Calculations on Zr$_2$V$_2$Si$_3$ [C2/m] with r2SCAN yield a mean distance from the Si site to its first shell of neighbours of 2.503 Å.